| crystal | space group | case | theory | remark | result |
|---|---|---|---|---|---|
| AlPS3Se | P1, triclinic | +1.6% equibiaxial strain in (001), other strain components zero | DFT-PBEsol | - | energy relative to the unstrained structure 1.568 meV atom⁻¹; mean in-plane stress σ_∥ (positive = tensile) 0.658 GPa |
| α-cadmium diphosphide | - | (001) biaxial strain, ε = -1.2% | PET-OMat-S (machine-learned potential) | - | energy relative to the unstrained structure 2.025 meV atom⁻¹; mean in-plane stress σ_∥ (positive = tensile) -1.139 GPa |
| rutile germania | P4_2/mnm, tetragonal | +6.75% shear deformation between [001] and [110] | AM05 | - | energy relative to the unstrained structure 18.82 meV atom⁻¹; τ 9.415 GPa |
| BaCu4As2 | Cmmm | +2.4% biaxial strain in the (100) plane | DFT-PBEsol | doubtful | energy relative to the unstrained structure 9.067 meV atom⁻¹ |
| BaBi2O4 | C2/m, monoclinic | (100) biaxial strain, ε = +2.4% | DFT (LDA) | - | energy relative to the unstrained structure 4.667 meV atom⁻¹; mean in-plane stress σ_∥ (positive = tensile) 1.720 GPa |
| GaBiO4 | Cmmm, orthorhombic | +2.25% shear deformation between [100] and [001] | MACE-MPA-0 (machine-learned potential) | - | energy relative to the unstrained structure 0.900 meV atom⁻¹; τ 1.030 GPa |
| AsOF | Pna21 | +2% uniaxial strain along [001] | r²SCAN+D3(BJ) | - | energy relative to the unstrained structure 0.457 meV atom⁻¹; σ_uniaxial (tensile > 0) 0.437 GPa |
| GeSn6C | P3m1, trigonal | (0001) biaxial strain, ε = +1.2% | GFN1-xTB (tight binding) | - | energy relative to the unstrained structure 1.872 meV atom⁻¹; mean in-plane stress σ_∥ (positive = tensile) 0.991 GPa |
| Sr4ZnIn | P4/mmm | -1.2% uniaxial strain along [001] | SevenNet-0 (machine-learned potential) | - | energy relative to the unstrained structure 0.396 meV atom⁻¹; σ_uniaxial (tensile > 0) -0.268 GPa |
| half-Heusler ZrPtSn | - | uniaxial strain ∥ [001]: +3%, transverse dimensions constant | WC | - | energy relative to the unstrained structure 11.79 meV atom⁻¹; σ_uniaxial (tensile > 0) 6.112 GPa |
| SiGe | Amm2, orthorhombic | +1.5% shear deformation between [100] and [001] | DFT-r2SCAN | - | energy relative to the unstrained structure 1.130 meV atom⁻¹; τ 1.130 GPa |
| NaAlAsH | P6_3mc, hexagonal | uniaxial strain ∥ [11-20]: +2%, transverse dimensions constant | PET-OMAD-S (machine-learned potential) | - | energy relative to the unstrained structure 2.090 meV atom⁻¹; σ_uniaxial (tensile > 0) 1.800 GPa |
| TiPt6Pd | P4/mmm, tetragonal | (001) biaxial strain, ε = +2% | MACE-MPA-0 (machine-learned potential) | - | energy relative to the unstrained structure 7.687 meV atom⁻¹; mean in-plane stress σ_∥ (positive = tensile) 3.778 GPa |
| CaMg2CdO4 | Cmmm, orthorhombic | +3% equibiaxial strain in (001), other strain components zero | vdW-DF2 | - | energy relative to the unstrained structure 19.47 meV atom⁻¹; mean in-plane stress σ_∥ (positive = tensile) 7.670 GPa |
| alpha-lithium oxide | - | under uniaxial strain of +0.5% in the [001] direction | DFT-PBEsol | - | energy relative to the unstrained structure 0.039 meV atom⁻¹; σ_uniaxial (tensile > 0) 1.022 GPa |
| Zn4SSeTe2 | Cm, monoclinic | under uniaxial strain of +3% in the [010] direction | N12 | - | energy relative to the unstrained structure 4.286 meV atom⁻¹; σ_uniaxial (tensile > 0) 2.022 GPa |